Compound, Symmetry, System, Theory, Remark, Result
hydroxylated (101) face of α-cristobalite SiO2 with 4.9 OH nm⁻² present as single silanols, -, "band of the O-H stretch of hydrogen-bonded OH bonded to Si (one mode per cell) at the reacting site before the step Al-O-H* + Hf(NMe2)4 → Al-O-Hf(NMe2)3* + HNMe2 (earlier: AlMe3 monomer binds at O-H and loses Me as CH4, then H2O replaces the grafted group's Me with OH, releasing CH4 (twice)), 1.6 nm² cell", r2SCAN+rVV10, such values missed their lab check in r2SCAN+rVV10; rough for a hydrogen-bonded group, anharmonic frequency (Morse estimate) 2943 1/cm
"(V_O + F) complex near the SiO2/Si0.5Ge0.5(001) interface, Si0.5Ge0.5 relaxed", -, 0.0 Å into the amorphous SiO2 from interface 1, HSE, one site in one model; shallow levels aren't counted; its depth differs with its charge, most stable defect charge state with the Fermi energy at the valence-band maximum of Si0.5Ge0.5 1 e; charge state with the lowest formation energy for E_F at the CBM of Si0.5Ge0.5 -1 e
IrAl, No. 221, Cu_Al center, r²SCAN, not checked against measurements; the ideal crystal is unstable in this method; may not be converged with the cell's size, heat of solution of copper (references: bulk Cu and bulk Al) 1.28 eV
amorphous indium gallium zinc oxide with an atomic ratio of In:Ga:Zn = 1:3:6, -, "Zn atom (bonded to 5 O; 3.82 Å from the defect) at interstitial H (charge +1; as a hydroxyl; nearest metals Ga at 2.4 Å, Zn at 2.6 Å, Zn at 2.6 Å, Ga at 2.8 Å and Zn at 3.1 Å)", r²SCAN, "not checked against measurements; a learned potential made the glass; without the cell's charged background, about 0.2 eV higher per unit of positive charge; with the core hole its sign may differ", initial-state Zn 1s core-level shift (CLS) from the mean Zn binding energy in the defect-free film -0.35 eV; initial-state Zn 1s core-level binding energy shift relative to the same atom in the defect-free structure -0.02 eV
fluorinated m-HfO2(-111) slab with 18.3 F atoms per nm² of surface, -, "C atom (bonded to 3 H and N; 1.7 Å above the adsorbate-free surface's top heavy atom) of intact adsorbed HfCp(NMe2)3, coverage 0.76 per nm²", r2SCAN+rVV10, "the surface is metastable, as it has a lower form; a bond of the surface opens", minimum C–H bond length 1.09 angstrom; C-H bond length (max) 1.10 angstrom; interatomic distance between bonded C and N atoms 1.45 angstrom
ML HfS2 atop polar ML CuGaP2Se6, -, "√3×√3 on 1×1 cells, rotated by 30°, the polar layer strained to fit, the polar layer's dipole towards HfS2, which lies on its side with the Cu", optB86b-vdW, "not checked against measurements; the polarity is only the starting one, as the polar layer doesn't keep both", "VB edge position relative to E_vac on the upper side -5.515 eV; E_C − E_vac,top -5.309 eV"
water-induced In–P bond scission in aqueous In(OH)2(H2O)-PH2 (a molecular model of InP), -, "6 further explicit waters, in pure water, hydrolysis", ωB97M-V/C-PCM//B3LYP-D4, "this method missed its lab check; the metal has fewer neighbors than in many solids, so may react far more easily than its film; the metal may hold too few waters; ωB97M-V's barriers on metals are below measured ones", "Gibbs free energy barrier at 25 °C (largest rise from the reactants or any preceding minimum) 110.5 kJ mol⁻¹; log₁₀(k_TST/s⁻¹) per bond (pure H₂O, 25 °C) -6.6"
amorphous indium gallium zinc oxide with an atomic ratio of In:Ga:Zn = 1:1:2, -, "O atom (bonded to 2 In and 2 Zn; 2.84 Å from the defect) at interstitial H (charge -1; as H on metal; nearest metals Ga at 1.7 Å, Zn at 2.2 Å, In at 2.2 Å, Zn at 2.8 Å and In at 3.1 Å)", r²SCAN, "not checked against measurements; a learned potential made the glass; usually not the lowest form at this charge; without the cell's charged background, about 0.2 eV higher per unit of positive charge; with the core hole its sign may differ", initial-state O 1s core-level shift (CLS) from the mean O binding energy in the defect-free film -0.34 eV; initial-state O 1s core-level binding energy shift relative to the same atom in the defect-free structure -0.06 eV
cubic scandium oxide, -, "nearest-neighbor V_O–H_i pair, charge +1, atom: Sc with 5 O at 2.04 to 2.14 Å and 1 H at 2.17 Å, 2.2 Å from the defect", r²SCAN, the H fills the vacancy, ground-state Bader charge of Sc 2.03 e; change in Sc Bader charge relative to the perfect crystal -0.04 e
the gas-phase ligand exchange Ni(CH2CHCH2)Cp + Al(N(CH3)2)3 → Ni(N(CH3)2)Cp + Al(CH2CHCH2)(N(CH3)2)2, -, -, collision-limit rate theory on PBE0-D3(BJ)//ωB97X-D3(BJ), "not checked against measurements; no saddle was found, and the real rate may be far lower; one step's saddle wasn't found in DFT; needs a change of spin, so may be far slower", decadic logarithm of an upper limit on the high-pressure rate constant k_∞ (cm³ molecule⁻¹ s⁻¹) on the singlet potential energy surface at 100 °C -21.7; decadic logarithm of an upper limit on the high-pressure rate constant k_∞ (cm³ molecule⁻¹ s⁻¹) on the singlet potential energy surface at 200 °C -18.6; decadic logarithm of an upper limit on the high-pressure rate constant k_∞ (cm³ molecule⁻¹ s⁻¹) on the singlet potential energy surface at 300 °C -16.6; decadic logarithm of an upper limit on the high-pressure rate constant k_∞ (cm³ molecule⁻¹ s⁻¹) on the singlet potential energy surface at 400 °C -15.2
Ta2C, P-3m1, "Mg on Ta's site, rich limits set by the pure elements or spontaneous vacancies, ignoring other compounds", RPBE on r2SCAN geometries, not checked against measurements, "Mg impurity formation energy in the Ta-rich limit, referenced to bulk Mg 2.33 eV; Mg impurity formation energy in the C-rich limit, referenced to bulk Mg 1.34 eV"
amorphous InGaO_x (In/Ga = 2/1), -, "O atom (bonded to 2 In and 1 Ga at 1.83 to 2.13 Å), defect-free, quenched sample 6", r²SCAN, such values missed their lab check; a learned potential made the glass, ¹⁷O quadrupolar coupling constant C_Q 4.83 MHz; quadrupolar asymmetry parameter η_Q 0.14
RuAl, Pm-3m, Rh on Al's site, RPBE on r2SCAN geometries, not checked against measurements, heat of solution of rhodium (references: bulk Rh and bulk Al) 2.11 eV
aqueous [TaO(C7H4O3)(OH)2(H2O)]⁻, -, "distorted octahedral, singlet, ligand bound by 1 carboxyl O and 1 phenolic O; ligand, in any protonation state: salicylate", B3LYP-D4/C-PCM with no outer waters, -, O-H bond distance (most positive H) 0.971 angstrom; zero-point energy (ZPE) 393.8 kJ mol⁻¹; CN(Ta) 6
rutile titanium dioxide, No. 136, "nearest-neighbor Mg_Ti–H_i pair, charge 0, spin 1/2, about C1 symmetry, nucleus: O with 3 Ti at 1.95 to 1.97 Å, 2.73 Å from the atom with the most spin", HSE, this charge is never the stable one, PAW-sphere p spin population of the atom 0.025 electrons
the reaction Al(CH3)2Cl* + CuCl* → Al(CH3)2Cl2* + Cu* on Al/Cu-terminated θ-CuAl2(101), -, -, RPBE//rev-vdW-DF2, "the surface itself rearranges; the path's real top is probably higher; only an estimate, as no saddle converged", transition-state energy relative to the separately adsorbed reactants 0.53 eV
non-crystalline Si3N4 with surface concentrations [NH2] = 4.3 nm⁻² and [NH] = 4.3 nm⁻², -, "etch step (*N)3Si(NH2) + HF(g) + NH3(g) → (*N)2SiF(NH2) + *NH + NH3(g) (HF breaking the Si-N back bond, with NH3 as the proton's relay), at the Si that starts bonded to N at 1.73, N at 1.73, N at 1.79 and N at 1.79 Å, whose 1.79 Å bond breaks, 1.16 nm² cell", r2SCAN+rVV10, "not checked against measurements; a better way to the gas may need less; its edge-sharing tetrahedra may be unusually reactive; one patch of a glass that a learned potential made; one site of one small amorphous model; other bonds change too; the product has a lower form; the surface is metastable, as it has a lower form", energy required to desorb the volatile reaction product 0.35 eV
Sr-doped antipolar orthorhombic Pbca Hf0.5Zr0.5O2 with 3.12% Sr on the cation sites and 1.56% charge-compensating O vacancies on the O sites, -, "clamped to the polar phase's (001) plane at -2% biaxial strain, in its own lowest orientation, one quasi-random Zr16Hf15SrO63 cell", r2SCAN+rVV10, not checked against measurements, shortest pseudocubic lattice parameter 4.945 angstrom; b_pc (a_pc ≤ b_pc ≤ c_pc) 5.156 angstrom; largest of the three pseudocubic cell lengths 5.265 angstrom
an O vacancy near the interface of HfSiO4 on Si(001), -, "2.7 Å into the amorphous HfSiO4 from interface 1, the upper (001) face of Si against HfSiO4, total charge +1, reaction: H in the O vacancy → the vacancy + H on a nearby anion", HISS, one path at one site in one model; not checked against measurements, forward reaction barrier 1.91 eV
Si2N2O film on the Si(001) substrate, -, O atom (bonded to 2 Si at 1.60 to 1.62 Å with an angle of 116°; 2.6 Å from the defect's centre; 4.1 Å into the amorphous Si2N2O from the other interface) at a Si dangling bond (backed by two N and one O) with added OH (charge 0; 3.9 Å into the amorphous Si2N2O from the interface) in a stack, HSE06 ΔSCF, atoms' shifts narrowly missed their lab check; one small model of the interface, ΔE_B(O 1s) referenced to the average line position inside the a-Si2N2O layer without the defect 0.74 eV
nickel at the Σ13 (510)[001] symmetric tilt boundary of body-centered cubic Mo, -, "substituting for Mo 3.0 Å from the boundary plane, one solute atom per 0.76 nm²", r²SCAN, this method missed its lab check, E_seg vs. substitutional solute in bulk Mo (E_seg < 0: segregation favored) -0.41 eV
amorphous indium gallium zinc oxide with an atomic ratio of In:Ga:Zn = 2:1:3, -, "In atom (neighbours O at 2.01, 2.09, 2.09 and 2.11 Å; nearest metal In at 3.11 Å; 2.25 Å from the defect) at an O vacancy (charge +2; the missing O was bonded to 2 In and 2 Zn; nearest metals Zn at 2.1 Å, In at 2.3 Å, In at 2.3 Å, Zn at 2.4 Å and Zn at 3.5 Å)", HSE06 ΔSCF on r2SCAN geometries, "not checked against measurements; a learned potential made the glass; without the cell's charged background, about 0.2 eV higher per unit of positive charge", In 3d core-level shift (CLS) from the mean In binding energy in the pristine film 0.60 eV
antiparallel heterobilayer of PtS2 (top) and GaS (bottom) under the AbbA BaC → AbbA CbA sliding transition, -, "sites lettered from the bottom, anions in capitals, strained to a common lattice", rev-vdW-DF2, not checked against measurements, peak interlayer shear stress (out of AbbA CbA stacking) 475 MPa
Ru replacing Si at the (211) twin in C11b-structured MoSi2, -, "most stable site, one solute atom per 0.85 nm²", r²SCAN, may not be fully relaxed, shortest Ru-Si distance from the solute 2.29 angstrom; shortest Ru-Mo distance from the solute 2.62 angstrom; Bader charge of the ruthenium solute -1.49 e; Hirshfeld magnetic moment of the ruthenium solute 0.00 Bohr magnetons; Voronoi cell volume of the Ru solute 13.7 Å^3
initially bare Si0.5Ge0.5(100)-p(2×2) with buckled dimers after adsorption of 4.9 H per nm², -, "removal of one surface atom as GeH(g), 1.23 nm² cell", rev-vdW-DF2//r2SCAN+rVV10, not checked against measurements; an upper bound; one random arrangement of the alloy, "ΔE_removal at the most favorable site found, with any ligands drawn from the surface 5.39 eV"
bare Co(0001), -, "ordered monolayer of the carboxylic acid C13H10O2 (R-COOH → RCOO* + ½ H2, R = biphenyl-4-yl), 3.17 molecules per nm², 1 per cell", r2SCAN+rVV10 on rev-vdW-DF2 geometries, not checked against measurements; uncertain by about 0.2 μB, m_spin(coated FM slab) − m_spin(uncoated FM slab) 0.5 μB per molecule
diamond (carbon), -, "nearest-neighbor S_C–S_C pair, charge -1, spin 1/2, about Cs symmetry, nucleus: C with 4 C at 1.48 to 1.56 Å, 2.43 Å from the atom with the most spin, mean of 2 alike", DD-PBE0 on HSE06 geometries, -, A_iso(¹³C) 33.7 MHz; axial component b of the carbon-13 hyperfine tensor (A∥ = a + 2b) 1.69 MHz; spin density integrated over the atom's Voronoi cell 0.014 electrons
GaN (gallium nitride), -, "nearest-neighbor B_Ga–Be_i pair, charge +1, spin 1/2, about Cs symmetry, nucleus: Ga with 4 N at 1.93 to 1.95 Å, 4.81 Å from the atom with the most spin, mean of 2 alike", HSE, this charge is never the stable one, ⁶⁹Ga quadrupolar coupling constant C_Q 2.83 MHz; electric field gradient asymmetry parameter 0.31; spin density integrated over the atom's Voronoi cell 0.005 electrons; PAW-sphere s spin population of the atom 0.003 electrons; PAW-sphere p spin population of the atom 0.003 electrons
rupture of the Si–N linkage upon H2PO4⁻ attack on Si(NH2)(OH)2–NH2 (a molecular model of silicon nitride) in aqueous media, -, "3 further explicit waters, etchant at 1 mol/L, associative path", LC-ωPBE-D3(BJ)/SMD//B3LYP-D4, this method missed its lab check; ωB97M-V's Si-N barriers are far below those from measured etch rates, Gibbs free energy barrier at 25 °C (largest rise from the reactants or any preceding minimum) 25.1 kJ mol⁻¹; log10 of the Eyring rate constant per bond (s⁻¹) at 25 °C and 1 M etchant 8.4
Si at the Σ11 (332)[1-10] symmetric tilt grain boundary of fcc Al, -, "substituting for Al 2.6 Å from the boundary plane, one solute atom per 1.12 nm²", r²SCAN, this method missed its lab check, E_seg vs. substitutional solute in bulk Al (E_seg < 0: segregation favored) -0.16 eV
baddeleyite (zirconia), -, "nearest-neighbor Si_Zr–F_i pair, charge -1, C1 symmetry, local vibrational mode: the 2nd highest of 4, mainly a stretch of O-Si", RPBE at r2SCAN's lattice, "its lab check passed, but had no case like this", harmonic wavenumber 1013 1/cm
hydroxylated h-La2O3(0001) with 10.0 OH nm⁻², -, "C atom (bonded to O and 2 C) of intact adsorbed hexafluoroacetylacetone (enol), coverage 0.83 per nm²", r2SCAN ΔSCF on r2SCAN+rVV10 geometries, "not checked against measurements; one of several forms of this termination; the surface is metastable, as it has a lower form; a bond of the surface opens; a little less sure, as it converged slowly", "ΔE_B(C 1s) vs. C bonded to O and 2 C in Hhfac(g) (heavy-neighbor distances 1.31, 1.36 and 1.52 Å) -4.00 eV; final-state (screening) part of the C 1s shift (relative to C bonded to O and 2 C in gaseous Hhfac, 1.31, 1.36 and 1.52 Å from its heavy neighbours) -1.02 eV"